Calculated properties

formula  space group  case  theory  remark  energy of substitution [eV]
Sc2SbSe  P-6m2, hexagonal  Sn on the Sb site (SnSb), 1-in-12 replacement  SevenNet-0 (machine-learned potential)  -  0.71
SrLaFeSnO6  Pc  Mn substituting for Fe, 1 in 4  HSE06  not the ground state; doubtful: it includes the strain energy of another functional's geometry  -0.15
Cd3Hg3S4Se2  P3m1, trigonal  P on the Se site (PSe) (next to 4 Cd), 1-in-6 replacement  SCAN+rVV10  doubtful: it includes the strain energy of another functional's geometry  2.15
HfNb2Se6  -  Sb on the Nb site (SbNb) in a sheet, 1-in-6 replacement  optB88-vdW  doubtful: it includes the strain energy of another functional's geometry  2.21
Hf4NiGe4  C2/m, monoclinic  Zr on the Hf site (ZrHf) (14-fold site), 1-in-12 replacement  r2SCAN  -  -0.31
LaRu2Zn2C  P4/mmm, tetragonal  N on the C site (NC), 1-in-4 replacement  r2SCAN  -  -0.58
SrAuF4  I4/mcm, tetragonal  Se on the F site (SeF), 1-in-16 replacement  SevenNet-l3i5 (machine-learned potential)  -  3.32
ZrAuGe2  C2/m, monoclinic  Cd on the Au site (CdAu), 1-in-8 replacement  PBEsol  -  0.08
Sr2VN3  C2/c  Ti substituting for V, 1 in 4  r2SCAN  -  1.26
KTlTe2  I4/mcm  Sn substituting for Tl, 1 in 8  HSE06  doubtful  -0.06
Ta2TiC3  P-3m1, trigonal  Si on the C site (SiC) (site 4 of 4), 1-in-24 replacement  r2SCAN  -  4.15
SnGeSi6  Pmm2, orthorhombic  C on the Ge site (CGe), 1-in-4 replacement  r2SCAN  -  1.69
HfPdSn  P63mc  Zr substituting for Hf, 1 in 12  PBEsol  -  -0.32
α-Zn3P2  -  Ru on the Zn site (RuZn) (site 3 of 3), 1-in-24 replacement  PBEsol  -  1.09
Zr2Pt9Sn  P4/mmm, tetragonal  Cu on the Pt site (CuPt) (site 2 of 4), 1-in-18 replacement  r2SCAN+rVV10  doubtful: it includes the strain energy of another functional's geometry  1.15
Sn2Pt2S5Se3  P3m1, trigonal  Al on the Pt site (AlPt) (next to 6 S), 1-in-6 replacement  r2SCAN  doubtful: it includes the strain energy of another functional's geometry  -1.31
YSi3  I4/mmm, tetragonal  vanadium on the Y site (site 2 of 2), 1-in-8 replacement  MACE-MPA-0 (machine-learned potential)  -  2.62
InGa2P2As  P3m1, trigonal  Si on the As site (SiAs) (site 2 of 2), 1-in-6 replacement  r2SCAN+D3(BJ)  doubtful: it includes the strain energy of another functional's geometry  1.69
Ca2Y3S6  C2/m, monoclinic  N on the S site (NS) (site 2 of 2), 1-in-18 replacement  r2SCAN+SOC  doubtful: it includes the strain energy of another functional's geometry  1.63
Cs2VF4  I4/mmm, tetragonal  S on the F site (S_F) (next to 1 V), 1-in-20 replacement  PBEsol  not the ground state  2.96
ZrF4  I4_1/amd, tetragonal  Sb on the Zr site (SbZr), 1-in-8 replacement  LDA  doubtful: it includes the strain energy of another functional's geometry  8.73
Ni2AgAl3  P3m1  Co substituting for Ni (6-fold site), 1 in 8  PBEsol  -  0.29
Sc2Zr2BiAs  I4mm, tetragonal  Pb on the Bi site (PbBi), 1-in-5 replacement  PBEsol  -  0.48
Zn8SSe7  P3m1, trigonal  P on the Se site (PSe) (site 3 of 7), 1-in-21 replacement  PET-OMAD-S (machine-learned potential)  -  1.55